- Ga substituted at the Ti position in non-crystalline TiN, unweighted average over sites: RPBE on r²SCAN geometries (remark: not checked against measurements; a learned potential made the glass) substitution energy relative to bulk Ga and bulk Ti 3.23 eV
- C dangling bond (backed by three Si) with added OH near the interface of Al2O3 on 4H-SiC(0001), distance from interface 2 1.1 Å, within 4H-SiC, (0001̄) C-face in contact with Al₂O₃: r2SCAN (remark: one site in one model; the site was built around H, so may be tight; a lower structure may be missing; the passivant also bonds to other atoms; its depth differs with its charge; not checked against measurements) OH-radical binding energy (bound if >0), q = 0 before and after binding 2.62 eV, binding energy (positive if bound) relative to a free OH radical (Fermi level at the VBM of 4H-SiC) 2.62 eV, binding energy (positive if bound) relative to a free OH radical (Fermi level at mid-gap of 4H-SiC) 2.25 eV, binding energy (positive if bound) relative to a free OH radical (Fermi level at the CBM of 4H-SiC) 0.95 eV
- SiC (P63mc), wurtzite structure, in tension along [2-1-10], other stresses relaxed: RPBE (remark: not checked against measurements) ε_eng at peak tensile stress 27.5 %
- the gas-phase protolysis RhClI2 + HI → RhI3 + HCl: PBE0-D3(BJ)//ωB97X-D3(BJ) (remark: the same calculation in ωB97M-V missed its lab check on activation energies; a ground state's spin is unsure) enthalpy barrier at 298 K with respect to the free reactants on the singlet potential energy surface -48.0 kJ/mol
- γ-InSe (R3m) doped with Si on 3.12% of the In sites (5.3×10²⁰ cm⁻³), bulk layered, fixed cell of the undoped crystal (r2SCAN+rVV10), periodic neutral dopants, upper-half site (along z) with 3 Se and 1 In nearest neighbors, 3m site, SOC excluded: HSE06 on r²SCAN+rVV10 geometries (remark: this method missed its lab check; another form is close in energy, and other methods may prefer it) conductivity effective mass along c (pristine host, rigid-band model, same electron density) 0.320 mₑ, optical effective mass perpendicular to the c axis (undoped host, rigid bands, same electron concentration) 0.336 mₑ
- gaseous GaH(OEt), name: ethoxohydridogallium: binary-encounter-Bethe (BEB) theory on G0W0 levels//ωB97X-D3(BJ) (remark: not checked against measurements) total electron ionization cross section at 10 eV 0.223 Å², total electron ionization cross section at 12 eV 0.680 Å², total electron ionization cross section at 15 eV 1.81 Å², total electron ionization cross section at 20 eV 4.25 Å², total electron ionization cross section at 30 eV 7.71 Å², total electron ionization cross section at 50 eV 10.7 Å²
- subsurface N (interstitial) at stepped Mo(321), weakest-bound of 3 N_ads per cell (5.4 nm⁻²) taken to its lowest-energy site with depth between 2.15 and 4.3 Å, the rest remaining N_ads: rev-vdW-DF2 (remark: a whole plane shifted sideways, so it may depend on the slab's size) height of N relative to the top atomic plane of the clean surface -3.48 Å, minimum N–Mo interatomic distance 1.98 Å, distance from N to its nearest N neighbor in the adlayer 4.56 Å, AIM atomic charge q_N -1.44 e
- WZ Al₀.₇₅Y₀.₂₅N(0001) between (0001)-oriented cobalt plates with no voltage across them, single-domain film 8 cation planes thick, atomically sharp interfaces, less abundant cation ordered in zigzag chains, hexagonal close-packed cobalt strained to match the film: LDA on r²SCAN+rVV10 geometries (remark: the same calculation in r2SCAN+rVV10 missed its lab check; includes any change in the interface's bonding) electron barrier change ΔΦn upon polarization switching (away from the electrode minus toward it) -0.24 eV
- zircon (ZrSiO₄), Y(Zr)–Y(Zr), most stable geometry for each charge state: DD-r²SCAN (remark: the pair may not be bound; not checked against measurements) relaxation volume ΔV_rel of the -2 charge state, Fermi energy at the valence band edge 17.4 Å³, trace of the relaxation volume tensor for q = -2, EF at the CBM 8.8 Å³, change in formation energy per unit tensile biaxial strain in the (001) plane for charge state -2 with the Fermi level at the valence band maximum -319 meV/%, strain derivative of the defect formation energy under uniaxial tension along [100], charge state -2, Fermi level at the VBM -152 meV/%
- tin(IV) sulfide (P3̄m1), 1T polytype, pulled in tension in the [0001] direction, other stresses relaxed: optB88-vdW (remark: the same calculation in r2SCAN+rVV10 missed its lab check) ideal tensile strength (first maximum of the true stress) 1.46 GPa
- monoclinic ZrO2 (P21/c), Au on Zr's site, charge +2, spin 1/2, about C1 symmetry, nucleus: O with 4 Zr at 2.16 to 2.28 Å, 2.54 Å from the atom with the most spin: PBEsol on HSE06 geometries isotropic ¹⁷O hyperfine constant A_iso -5.07 MHz, axial component of the ¹⁷O hyperfine tensor, (A∥ − A_iso)/2 -6.53 MHz, e²qQ/h for ¹⁷O -0.51 MHz, integrated spin magnetization in the atom's Voronoi volume 0.039 electrons
- amorphous gallium zinc oxide with an atomic Ga:Zn ratio of 1:5, Ga atom (bonded to 5 O; to 4 O without the defect; 3.74 Å from the defect) at an O vacancy with one H 2.8 Å away (charge -1; as H on metal; the missing O was bonded to 1 Ga and 2 Zn; the metals nearest to the vacant site are Zn at 1.5 Å, Ga at 1.6 Å, Zn at 1.9 Å, Zn at 3.2 Å and Zn at 3.5 Å): LAK on r²SCAN geometries (remark: such values missed their lab check; a learned potential made the glass; metals trap two of the electrons, and in HSE06 such forms are almost never as stable as charge +1; the sign means little, as η is near 1) gallium-71 quadrupolar coupling C_Q -7.8 MHz